Simulation summary

Compound; Space group; System; Theory; Remark; Result
initial complex formed between RhCl(PF3)2 and N2H4 in the gas phase before the oxidative-addition step that yields Rh(NH2)2Cl(PF3)2; -; singlet spin state; r2SCAN-D4//ωB97X-D3(BJ); not checked against measurements; H_rel (298 K, separated reactants as zero) -158.1 kJ mol⁻¹
beta-MoGe2; I4/mmm; r2SCAN structure; r2SCAN + SOC; -; "areal ballistic conductance for transport normal to the (001) plane 0.136 ×10¹⁵ S/m²; areal ballistic conductance for transport normal to the (100) plane 0.111 ×10¹⁵ S/m²; areal ballistic conductance for transport normal to the (110) plane 0.113 ×10¹⁵ S/m²; areal ballistic conductance for transport normal to the (101) plane 0.129 ×10¹⁵ S/m²; areal ballistic conductance for transport normal to the (111) plane 0.123 ×10¹⁵ S/m²"
R3m-phase InGaZnO4 doped on the In site at Sc/(Sc + In) = 25 at.% (3.1×10²¹ Sc atoms/cm³); -; ordered uncharged dopants in a crystal with separate gallium and zinc layers, r2SCAN-optimized lattice of the undoped material, spin-orbit effects ignored; TASK on r2SCAN geometries; not checked against measurements; "VBM shift upon doping, with host-core alignment 0.000 eV; unfolded spectral weight of the valence band maximum 99 %; atom-projected weight of Sc at the valence band edge E_V 0.1 %; doping-induced conduction band edge shift (aligned at the host cores) 0.293 eV; spectral weight P_Km(k) of the conduction band edge state 95 %; percentage contribution of scandium to the conduction band minimum (CBM) 1.3 %"
gas-phase electron–FeF(CO)3 collision process yielding the Fe(CO)3⁺ fragment ion, a neutral F atom and 2 free electrons; -; -; PBE0-D3(BJ)//ωB97X-D3(BJ); "not checked against measurements; a ground state's spin is unsure"; thermodynamic threshold energy at 0 K 11.39 eV
nickel monoaluminide; No. 221; Cl_i center, 1 bar Cl2 atmosphere, in the absence of compound formation; r2SCAN+rVV10 on rescaled r2SCAN geometries; "not checked against measurements; the small cell strains the interstitial, raising its energy"; "log10 of the chlorine solubility (atoms per host atom) at 100 °C -80.7; log10 of the chlorine solubility (atoms per host atom) at 400 °C -46.6; log10 of the chlorine solubility (atoms per host atom) at 800 °C -30.7"
N2H4 adsorbed on Ru(0001) precovered with 1.3 (Cp) per nm²; -; 1.59 nm² cell; rev-vdW-DF2; -; "q_ads (Bader) 0.14 e; adsorption-induced work function shift Δφ -0.68 eV; upper end of the adsorbate's harmonic vibrational spectrum 3361 cm^-1"
first transition state in the aqueous cleavage of the Al-O bond of Al(OH)2(H2O)-OSi(OH)3 (a cluster model of a silicate of Al) by Cl⁻; -; "3 further explicit waters, etchant at 1 mol/L, a path on which the metal first binds the new group; at this point: Al-Cl forms and H transfer"; ωB97M-V/SMD//B3LYP-D4; -; "Al–O(leaving group) Wiberg bond index 0.38; intrinsic atomic orbital partial charge on the central aluminum atom 1.38 e; IAO charge on the leaving O -0.97 e; WBI of the forming Al–Cl bond 0.42"
gas-phase dissociative electron attachment e⁻ + OSiMe3 → Si(O)Me2 + CH3⁻; -; parent molecule: trimethylsiloxyl radical; B2GP-PLYP-D3(BJ)//ωB97X-D3(BJ); not checked against measurements; thermodynamic threshold energy at 0 K 0.98 eV
a-In–Ga–Zn–O with cation ratio In:Ga:Zn = 1:1:4; -; "Zn atom (neighbours O at 1.93, 1.95 and 1.95 Å; nearest metal Zn at 2.85 Å; 1.87 Å from the defect) at an O vacancy (charge +1; the missing O was bonded to 4 Zn; nearest metals Zn at 1.9 Å, Zn at 1.9 Å, Zn at 2.7 Å, Zn at 2.7 Å and Zn at 3.4 Å)"; LAK on r2SCAN geometries; "a learned potential made the glass; it may ionize in a larger cell; this form is never the stable one in HSE06"; "s-like net spin within the atom's PAW radius 0.022 electrons; p-orbital spin population in the atom's PAW sphere 0.032 electrons; d-projected spin population within the atomic PAW sphere 0.017 electrons"
NH3 on aminated m-HfO2(001) (3.8 bridging NH2 and 3.8 bridging OH per nm²); -; adsorbed as the whole molecule, 0.95 per square nanometre; RPA+rSE@PBEsol//r2SCAN+rVV10; "not checked against measurements; the surface is metastable, as it has a lower form"; adsorption energy E_ads (negative = exothermic) -0.97 eV
loss of one H atom from adsorbed CH3CH to the Rh(111) surface, leaving CH2CH* and H*; -; -; r2SCAN+rVV10//rev-vdW-DF2; "the same calculation in rev-vdW-DF2 missed its lab check; the slab's lower magnetic state isn't used"; activation energy (E_a) relative to the adsorbed reactant state 0.55 eV
wurtzite AlN with Ga on 8.33% of the cation sites and Lu on 8.33% of the cation sites; -; stress-free, one quasi-random Al40Ga4Lu4N48 cell; r2SCAN; not checked against measurements; "lattice parameter a 3.163 Å; lattice parameter c 5.047 Å"